DFT results

- amorphous Ga-Zn oxide (Ga:Zn = 1:1), O atom (bonded to 2 Ga and 1 Zn; 2.94 Å from the defect) at an O vacancy holding one H (charge +1; as H on metal; the missing O was bonded to 3 Ga; nearest metals Ga at 1.7 Å, Ga at 2.0 Å, Ga at 2.7 Å, Zn at 3.2 Å and Zn at 3.2 Å): r2SCAN (remark: such values missed their lab check; a learned potential made the glass) quadrupole coupling C_Q of ¹⁷O 5.46 MHz, field-gradient asymmetry η 0.29
- low-density a-InGaZnO4 (ρ = 4.75 g/cm³), O atom (bonded to 1 In, 2 Ga and 1 Zn at 1.89 to 2.34 Å), defect-free, melt-quenched sample 8: r²SCAN with semicore states (remark: such values missed their lab check; a learned potential made the glass) quadrupole coupling C_Q of ¹⁷O 4.03 MHz
- In-Ga-Zn oxide (amorphous, 1:1:4 metal atomic ratio), O atom (of a hydroxyl; neighbours Ga at 1.94 Å (which has 5 O), Zn at 2.03 Å (4 O); H at 0.968 Å; 0.97 Å from the defect) at interstitial H (charge +1; as a hydroxyl; nearest metals Ga at 2.5 Å, Zn at 2.5 Å, Zn at 2.6 Å, Zn at 2.7 Å and In at 2.8 Å): HSE06 on r²SCAN geometries (remark: such values missed their lab check; a learned potential made the glass) quadrupole coupling C_Q of ¹⁷O -7.29 MHz, field-gradient asymmetry η 0.50
- In-Ga-Zn oxide (amorphous, 1:1:2 metal atomic ratio), O atom (bonded to 1 In, 1 Ga and 1 Zn at 1.83 to 2.11 Å), defect-free, melt-quenched sample 5: r2SCAN (remark: such values missed their lab check; a learned potential made the glass) quadrupole coupling C_Q of ¹⁷O 4.41 MHz, field-gradient asymmetry η 0.33